Relaxed structures from a DFT study of a Ga vacancy near the interface of Si3N4 on the polar faces of Al0.25Ga0.75N

They can include metastable forms and reference structures, such as a clean host or a free molecule. Learned potentials proposed many of the starting structures, and made any amorphous part.

A periodic cell (Al40Ga109H42N292Si100, charge +2, net moment 1 μB), relaxed in HSE06:
583
Lattice="11.0371 11.4701 0 -11.9201 11.4701 0 -0.3003 -0.2072 23.7841" pbc="T T T"
H 7.267 10.34 0.017
H -4.234 10.364 0.022
N 0.011 6.645 0.503
N -1.738 12.686 0.476
N 9.748 12.677 0.465
N -0.408 18.113 0.532
N -2.322 4.418 0.665
N -2.748 15.884 0.675
N 0.722 3.526 0.818
N 2.118 8.938 0.816
N -0.931 9.699 0.82
N -7.184 11.1 0.787
N 4.296 11.09 0.767
N -4.954 13.476 0.849
N 6.538 13.464 0.797
N -8.097 14.197 0.826
N 3.382 14.197 0.825
N 0.303 15.003 0.832
N -5.83 16.496 0.758
N 5.631 16.511 0.755
N -1.359 21.167 0.826
N -3.2 7.387 0.904
N -6.256 8.062 0.915
N 5.24 8.071 0.881
N -3.621 18.855 0.919
N 1.673 20.387 0.851
N -4.028 10.443 1.006
N 7.459 10.436 1.002
N -10.272 11.906 0.984
N 1.184 11.908 0.963
N 2.646 17.29 0.963
Ga -3.186 13.98 1.243
Ga 8.29 13.977 1.238
N 3.071 5.82 1.278
Ga 1.696 7.132 1.306
Ga -1.379 7.88 1.315
Al -2.248 10.989 1.312
Al 9.242 10.979 1.311
Ga -1.779 19.342 1.326
Al 0.383 1.674 1.36
Ga 2.512 3.991 1.442
Ga -0.559 4.878 1.381
Ga -3.665 5.584 1.429
Al 4.841 6.302 1.393
Al 0.815 10.219 1.416
Ga -5.4 11.759 1.441
Ga 6.087 11.763 1.419
Ga 2.914 12.383 1.427
Al -0.052 13.168 1.353
Ga -6.261 14.675 1.434
Ga 5.235 14.678 1.389
Ga 2.13 15.577 1.45
Ga -0.967 16.356 1.387
Ga -4.073 17.052 1.435
Al 4.309 17.755 1.448
Ga 1.338 18.537 1.373
Al 0.394 21.676 1.431
Ga -4.513 8.65 1.535
Ga 6.994 8.652 1.542
Ga -7.592 9.35 1.507
Ga 3.897 9.357 1.49
Ga -8.556 12.385 1.48
Al 3.028 5.851 3.229
N 9.212 10.941 3.228
N -2.27 10.952 3.233
N 8.337 13.998 3.245
N 0.338 1.764 3.259
N -0.54 4.872 3.283
N 4.851 6.346 3.35
N -1.402 7.862 3.279
N 0.845 10.09 3.325
N -0.1 13.241 3.271
N -3.147 13.998 3.261
N 5.208 14.805 3.35
N -0.961 16.329 3.303
N -1.825 19.322 3.29
N 0.411 21.567 3.338
N 2.528 4.067 3.412
N -3.674 5.563 3.352
N -6.667 6.352 3.371
N 1.693 7.154 3.357
N -4.551 8.634 3.445
N 3.884 9.322 3.42
N -7.598 9.361 3.434
N -5.415 11.694 3.39
N 6.072 11.683 3.368
N 3.043 12.433 3.378
N -6.312 14.81 3.418
N 2.126 15.536 3.399
N -4.098 17.023 3.363
N 1.283 18.601 3.372
N 6.934 8.619 3.453
N -8.439 12.51 3.459
Ga -2.297 4.3 3.946
Ga -0.955 9.662 3.918
Ga -10.257 11.943 3.926
Ga 1.234 11.938 3.898
Ga -1.835 12.723 3.938
Ga 9.642 12.723 3.938
Ga -4.941 13.496 3.93
Ga 6.545 13.498 3.92
Ga -2.712 15.763 3.942
Al 2.589 17.313 3.914
Ga -1.383 21.132 3.928
Ga 0.752 3.531 4.026
Ga -0.071 6.614 3.958
Ga -3.179 7.353 3.96
Al -6.283 8.102 4.013
Al 5.204 8.085 3.999
Al 2.122 8.875 3.979
Ga -4.045 10.448 3.97
Ga 7.446 10.449 3.959
Ga 4.336 11.159 4.03
Ga 3.454 14.238 3.982
Ga 0.358 15.004 3.959
Al -5.826 16.537 3.967
Al 5.628 16.542 3.967
Ga -0.479 18.09 3.989
Ga -3.589 18.823 3.967
Al 1.684 20.342 4.004
Ga -7.158 11.182 4.062
Ga -8.09 14.326 4.103
N 2.546 17.32 5.843
N 0.595 3.505 5.876
N -2.289 4.325 5.893
N -0.085 6.573 5.913
N -3.186 7.373 5.9
N 5.154 8.086 5.892
N -6.308 8.154 5.892
N -9.326 8.864 5.904
N 2.147 8.859 5.891
N -0.958 9.658 5.877
N 7.399 10.446 5.914
N -4.074 10.47 5.925
N -10.241 11.941 5.899
N 1.249 11.946 5.879
N -1.826 12.699 5.893
N 9.61 12.667 5.883
N -4.944 13.439 5.911
N 6.528 13.429 5.893
N 3.447 14.22 5.924
N 0.336 15.018 5.915
N -2.651 15.763 5.897
N -5.771 16.502 5.859
N 5.635 16.525 5.852
N -0.478 18.033 5.941
N -3.589 18.833 5.91
N -1.395 21.122 5.879
N 4.357 11.112 5.983
N -7.143 11.19 6.014
N -8.117 14.405 6.201
Ga 0.354 1.768 6.512
Ga -2.725 2.503 6.491
Al -0.522 4.77 6.488
Ga -3.643 5.564 6.492
Ga -6.723 6.334 6.513
Ga -1.449 7.897 6.526
Ga -4.532 8.659 6.506
Ga 7.001 8.661 6.51
Al -7.603 9.387 6.53
Al 3.884 9.364 6.538
Ga -2.288 10.928 6.547
Ga 9.198 10.912 6.54
Al 6.096 11.688 6.527
Ga -3.148 13.967 6.52
Ga 5.219 14.736 6.526
Ga 2.13 15.528 6.52
Al -0.92 16.275 6.526
Ga -3.97 17.028 6.508
Al 1.277 18.571 6.492
Ga -1.797 19.351 6.536
Ga 5.076 6.349 6.639
Al 1.42 7.336 6.595
Ga -10.661 10.154 6.55
Ga 0.79 10.209 6.55
Al -5.386 11.692 6.55
Ga 3.011 12.442 6.561
Ga -8.534 12.452 6.635
Ga -0.06 13.224 6.556
Ga -6.186 14.741 6.598
N 3.192 4.065 6.845
N 2.834 3.934 8.223
N -2.717 2.497 8.438
N -0.475 4.791 8.39
N -3.65 5.552 8.43
N 1.743 7.065 8.361
N -4.531 8.623 8.449
N 6.947 8.62 8.446
N -7.554 9.32 8.416
N 3.927 9.316 8.416
N 6.096 11.681 8.43
N -0.918 16.256 8.419
N -4.075 17.019 8.436
N 1.287 18.561 8.381
N 0.429 1.677 8.5
N -6.651 6.312 8.471
N 4.87 6.311 8.503
N -1.366 7.904 8.463
N -10.634 10.18 8.521
N 0.852 10.174 8.515
N -2.26 10.907 8.496
N 9.211 10.906 8.492
N -5.372 11.679 8.451
N 2.985 12.464 8.521
N -0.013 13.163 8.523
N -3.137 13.965 8.458
N -6.218 14.739 8.529
N 5.192 14.751 8.484
N 2.175 15.474 8.479
N -1.811 19.376 8.475
N -8.483 12.434 8.569
Ga 0.857 3.489 8.981
Ga -2.28 4.299 9.014
Ga 3.058 5.778 9.032
Ga -0.064 6.576 9.036
Ga -3.172 7.351 9.018
Al -6.255 8.08 9.033
Ga -2.696 15.771 9.043
Ga -0.472 18.069 9.032
Ga -3.592 18.83 9.029
Ga -1.388 1.231 9.093
Al -5.372 5.029 9.05
Al 5.238 8.116 9.065
Ga -9.324 8.849 9.115
Ga 2.172 8.868 9.136
Ga -4.043 10.396 9.098
Ga 7.432 10.415 9.092
Ga -7.15 11.099 9.088
Ga 4.318 11.141 9.07
Ga -1.812 12.695 9.118
Ga -4.886 13.439 9.125
Ga 6.543 13.47 9.084
Al -7.925 14.146 9.117
Al 3.462 14.227 9.103
Ga 0.414 14.981 9.136
Al -5.759 16.474 9.108
Ga 2.583 17.281 9.093
Ga -0.92 9.687 9.201
Al -10.205 11.903 9.176
Al 1.284 11.92 9.171
Ga -1.359 21.16 9.197
N -2.265 4.304 10.935
N -5.342 4.992 10.942
N -0.005 6.636 10.937
N -3.126 7.374 10.92
N -6.261 8.076 10.918
N 5.218 8.08 10.931
N -3.572 18.846 10.93
N -1.396 1.292 11.037
N 0.873 3.505 11.002
N 2.978 5.812 10.969
N 7.436 10.407 11.049
N -7.2 11.033 11.021
N 4.272 11.039 11.004
N -7.994 14.226 10.991
N 3.468 14.227 11
N -2.715 15.776 10.961
N -5.774 16.462 10.974
N 2.529 17.305 11.038
N -0.455 18.105 10.953
N -9.296 8.799 11.08
N 2.191 8.791 11.078
N -4.038 10.4 11.056
N -10.227 11.909 11.087
N 1.251 11.906 11.085
N -1.841 12.755 11.057
N -4.862 13.437 11.084
N 6.604 13.445 11.053
N 0.386 14.957 11.129
N -0.914 9.744 11.209
N -1.359 21.219 11.211
Ga -0.485 4.843 11.492
Ga -0.939 16.329 11.539
Al 0.376 1.724 11.59
Al -2.682 2.571 11.567
Ga -3.607 5.609 11.576
Ga -6.688 6.261 11.561
Ga 4.79 6.263 11.559
Ga -1.377 7.89 11.607
Ga -4.491 8.583 11.57
Ga 6.997 8.595 11.58
Al -7.547 9.249 11.613
Al 3.937 9.266 11.622
Ga -5.444 11.622 11.612
Ga 6.031 11.639 11.597
Al -3.115 14.042 11.595
Ga 5.235 14.692 11.63
Ga -4.038 17.088 11.605
Ga -1.813 19.365 11.612
Al 1.682 7.052 11.663
Ga -8.441 12.416 11.709
Ga 3.037 12.432 11.708
Al -0.076 13.169 11.652
Ga -6.23 14.684 11.656
Al 1.234 18.534 11.682
Ga 2.62 4.038 11.764
Ga -2.341 11.02 11.77
Ga 9.141 11.028 11.757
Ga 2.171 15.522 11.786
Ga -10.532 10.106 11.874
Ga 0.946 10.107 11.877
H 0.287 1.624 13.175
H -0.19 12.961 13.228
H -8.225 12.596 13.282
H 3.247 12.574 13.287
N -2.53 2.936 13.37
N -0.661 5.178 13.424
N -5.817 11.494 13.439
N 5.66 11.495 13.427
N -2.965 14.413 13.394
N -3.387 5.757 13.485
N -6.46 6.094 13.456
N 4.994 6.104 13.451
N 1.403 7.14 13.532
N -1.481 7.796 13.492
N -4.496 8.264 13.452
N 6.98 8.266 13.456
N -1.118 16.664 13.461
N -3.838 17.231 13.512
N -1.929 19.277 13.5
N 2.95 4.269 13.64
N -7.419 8.679 13.557
N 4.059 8.688 13.557
N 0.95 18.622 13.551
N -6.341 14.606 13.737
N 5.135 14.602 13.732
N 2.512 15.746 13.659
N -9.902 9.828 13.815
N 1.568 9.819 13.81
N -2.891 11.471 13.812
N 8.587 11.47 13.802
H -0.004 4.516 13.863
Si -2.311 4.554 13.913
H 6.105 14.86 13.945
Si -2.758 16.031 13.944
H -0.454 16 13.889
Si -3.08 7.398 14.006
Si -5.987 7.604 14.045
Si 5.488 7.61 14.046
H -7.212 9.61 13.95
H 4.262 9.617 13.959
H -5.373 14.866 13.959
Si -3.522 18.876 14.019
Si -0.206 6.821 14.104
Si -0.654 18.306 14.122
Si -7.372 16.117 14.214
Si 4.112 16.116 14.219
H 0.457 2.655 14.303
Si 2.383 8.336 14.312
H 0.017 14.113 14.313
Si 1.942 19.812 14.318
H -2.152 10.981 14.368
H 9.324 10.978 14.358
Si -4.513 11.191 14.499
Si 6.963 11.192 14.49
Si -6.294 12.82 14.473
Si 5.182 12.824 14.463
Si -3.067 13.195 14.578
Si 8.409 13.195 14.563
N 0.561 3.392 15.01
N 0.119 14.857 15.012
Si 2.178 3.904 15.119
Si -10.576 10.602 15.112
Si 0.901 10.601 15.108
Si 1.737 15.376 15.127
N -4.645 12.859 15.162
N 6.833 12.858 15.152
N -10.39 12.276 15.373
N 1.094 12.271 15.377
N -0.801 10.652 15.527
N -1.242 22.121 15.53
N -2.26 4.316 15.58
N -2.709 15.781 15.609
N -3.014 7.849 15.71
N -8.545 14.215 15.7
N 2.934 14.215 15.707
N -3.457 19.325 15.72
N -1.369 1.839 15.759
N -5.79 7.654 15.755
N 5.689 7.652 15.754
N -4.886 10.178 15.793
N 6.59 10.179 15.787
N -7.254 11.949 15.774
N 4.226 11.947 15.769
N -1.809 13.306 15.773
N -0.384 6.778 15.855
N -7.221 16.307 15.943
N 4.261 16.308 15.949
N -0.829 18.258 15.871
Si -0.855 3.459 16.024
N -8.671 8.049 16.008
N 2.808 8.043 16.001
Si -1.293 14.926 16.034
Si -0.091 0.808 16.134
Si -0.527 12.277 16.137
Si -8.893 12.655 16.139
Si 2.589 12.654 16.143
H -2.439 5.103 16.186
N 1.948 5.254 16.245
H -2.871 16.57 16.218
Si -4.443 8.587 16.292
Si 7.034 8.59 16.294
N 1.504 16.726 16.253
Si -1.67 7.576 16.741
Si -7.106 7.933 16.748
Si 4.372 7.931 16.745
N -10.193 10.025 16.75
N 1.283 10.016 16.742
Si -6.208 10.866 16.781
Si 5.271 10.869 16.777
Si -7.387 14.817 16.842
Si 4.092 14.819 16.845
Si -2.114 19.052 16.753
H -5.502 13.534 16.935
H 5.975 13.532 16.932
Si 0.492 5.746 17
Si 0.05 17.222 17.01
Si 3.437 5.397 17.052
Si -0.367 10.195 17.145
Si 2.997 16.869 17.056
Si -0.807 21.67 17.15
Si -8.969 9.164 17.448
Si 2.509 9.163 17.442
N -7.237 9.579 17.379
N 4.24 9.578 17.373
N -0.41 4.214 17.468
N -0.847 15.685 17.474
N -6.232 13.836 17.585
N 5.246 13.834 17.582
H -4.668 6.051 17.689
H -5.112 17.522 17.699
N -1.179 8.91 17.783
N -9.329 12.833 17.784
N 2.146 12.831 17.785
N -1.621 20.386 17.79
N -0.145 0.316 17.858
N -2.076 6.428 17.937
N -0.583 11.779 17.86
N -2.519 17.902 17.946
N 4.05 6.705 17.95
N -4.401 8.771 18.007
N 7.075 8.771 18.008
N -5.078 11.594 18.035
N 6.396 11.593 18.034
N 3.609 18.178 17.953
N 3.495 4.01 18.059
N 3.052 15.482 18.061
H -9.887 12.096 18.186
H 1.581 12.098 18.184
N 0.604 6.746 18.433
N 0.16 18.22 18.443
H -3.16 13.613 18.495
H 8.293 13.62 18.539
Si -3.549 5.997 18.644
Si -4.114 10.362 18.733
Si 7.363 10.364 18.732
Si -3.99 17.466 18.652
Si -9.249 14.205 18.794
Si 2.229 14.206 18.793
Si -1.418 3.894 18.905
Si -1.856 15.363 18.909
N -1.83 2.213 18.976
Si -6.016 12.751 19.011
Si 5.457 12.755 19.011
N -2.268 13.68 18.975
N -3.123 4.436 19.202
Si -0.911 6.516 19.22
N 2.108 8.849 19.181
N -9.37 8.85 19.187
N -3.566 15.901 19.2
Si -1.353 17.987 19.231
Si -1.119 0.687 19.27
N -2.504 10.672 19.349
Si -1.557 12.154 19.272
N 8.972 10.676 19.352
Si -1.373 9.298 19.481
Si -1.815 20.771 19.488
Si -4.986 8.129 19.567
Si 6.497 8.127 19.569
Si 4.271 6.284 19.669
Si 3.826 17.754 19.672
N 1.298 3.035 19.824
Si 1.602 7.269 19.776
N -6.942 11.41 19.814
N 4.534 11.406 19.815
N 0.86 14.506 19.827
Si 1.159 18.74 19.787
N -0.544 4.985 19.934
N -0.99 16.453 19.937
N -8.117 13.77 19.986
N 3.374 13.767 19.972
N -6.5 16.381 20.037
N 4.978 16.381 20.027
N 2.561 5.866 20.128
N -3.987 6.865 20.094
N -6.591 7.932 20.124
N 4.89 7.928 20.122
N 2.118 17.336 20.128
N -4.427 18.332 20.103
N -1.585 7.775 20.165
N -4.845 9.757 20.174
N 6.635 9.755 20.172
N -5.531 13.957 20.23
N 5.952 13.959 20.226
N -2.029 19.249 20.172
Si -4.382 4.062 20.288
Si -4.818 15.524 20.288
N -0.029 9.89 20.436
Si -9.765 10.065 20.424
Si 1.715 10.068 20.419
N -9.785 11.792 20.358
N 1.693 11.793 20.358
N -0.472 21.364 20.439
Si 1.129 4.664 20.46
Si 0.685 16.135 20.467
Si 3.325 12.209 20.65
Si -7.032 14.841 20.61
Si 4.449 14.842 20.608
Si -6.7 9.743 20.657
Si 4.779 9.742 20.651
Si -8.152 12.204 20.652
Si 1.124 1.601 20.899
Si 0.683 13.074 20.903
N -0.494 0.939 20.996
H -0.388 10.701 20.952
N -0.935 12.409 20.997
H -0.83 22.175 20.955
Si -2.797 7.378 21.308
H 0.151 8.23 21.341
Si -3.234 18.847 21.319
H -0.295 19.698 21.348
N 0.692 7.366 21.392
N 0.251 18.839 21.4
N -8.343 9.896 21.525
N 3.134 9.888 21.522
Si -4.22 10.09 21.77
Si 7.258 10.089 21.768
N -4.147 4.331 22.029
N -3.55 11.747 22.016
N 7.926 11.745 22.015
N -4.573 15.789 22.032
N 0.778 4.836 22.186
N -1.949 6.027 22.198
N -3.281 8.741 22.178
N 8.19 8.738 22.185
N 0.33 16.304 22.183
N -2.38 17.502 22.214
N 5.525 10.146 22.259
N -5.952 10.153 22.264
H -4.365 12.309 22.277
H 7.117 12.301 22.309
N -7.855 12.414 22.332
N 3.619 12.417 22.329
N -7.424 15.12 22.271
N 4.054 15.121 22.262
Si -1.676 1.254 22.366
N 1.657 2.3 22.394
N -1.383 3.038 22.373
H 5.456 6.134 22.408
H -6.03 6.152 22.385
Si -2.115 12.731 22.367
N 1.218 13.769 22.395
N -1.817 14.508 22.38
Si -0.192 6.24 22.455
Si -0.612 17.715 22.488
Si -2.54 4.408 22.676
Si -2.961 15.879 22.682
Si -7.434 10.833 22.811
Si 4.046 10.836 22.796
Si -6.148 16.207 22.777
Si 5.305 16.232 22.781
Si 0.346 3.349 22.873
Si -8.507 13.878 22.882
Si 2.971 13.891 22.887
Si -0.077 14.825 22.891
H 4.992 7.966 23.65
H 1.891 8.759 23.58
H -1.282 9.478 23.582
H 1.444 20.171 23.616
H -1.698 20.942 23.588
H -3.557 7.352 23.679
H -6.534 7.911 23.679
H -3.971 18.819 23.693
